First-principles data

K$_4$HgBi$_2$ (space group R-3m) was studied in PBE, where its formation enthalpy equals -0.4 eV atom⁻¹.

AuTi3N (space group Cmcm, orthorhombic) was studied in PBEsol, where its formation enthalpy equals -1.1 eV atom⁻¹.

Co$_2$F$_5$ (space group C2/c) was studied in r²SCAN+U, where its formation enthalpy equals -2.2 eV atom⁻¹.

Within r2SCAN, Li$_2$TcCl$_6$ (space group R-3) is found to have a formation enthalpy of -1.5 eV atom⁻¹.

Within r2SCAN, Sr$_4$Hg$_3$Tl (space group P4/mmm) is found to have a formation enthalpy of -0.6 eV atom⁻¹.

As measured, BeO (bromellite, P63mc) has a formation enthalpy of -609.4 kJ/mol (298.15 K). Within r2SCAN, zinc-blende beryllium monoxide is found to have a formation enthalpy of -3.0 eV atom⁻¹.

Within r2SCAN, Na2InSbS4 (space group P2/m) is found to have a formation enthalpy of -0.9 eV atom⁻¹.

Within PBE, SiNH (space group Pca2$_1$) is found to have a formation enthalpy of -0.6 eV atom⁻¹.

NiSnF$_6$ (space group R-3) was studied in r2SCAN, where its formation enthalpy equals -2.6 eV atom⁻¹.

MgBe$_4$CdAs$_4$ (space group P-3m1) was studied in HSE06, where its formation enthalpy equals -0.3 eV atom⁻¹.

Within r2SCAN, Na$_4$Al$_3$Si$_3$O$_{13}$ (space group C2) is found to have a formation enthalpy of -2.8 eV atom⁻¹.

lithium yttrium bromide (Li$_3$YBr$_6$) (space group C2/c) was studied in r²SCAN+rVV10, where its formation enthalpy equals -1.9 eV atom⁻¹.

Rb$_2$SiSeS$_2$ (space group C2/m) was studied in r²SCAN+rVV10, where its formation enthalpy equals -1.2 eV atom⁻¹.

Within r²SCAN+rVV10, Cs$_3$RbO$_2$ (space group R-3m) is found to have a formation enthalpy of -1.2 eV atom⁻¹.

RbRa$_2$Nb$_3$O$_{10}$ (space group Cmc2$_1$) was studied in HSE06, where its formation enthalpy equals -2.8 eV atom⁻¹.

Within r²SCAN+rVV10, SrLaNI2 (space group Ima2) is found to have a formation enthalpy of -1.8 eV atom⁻¹.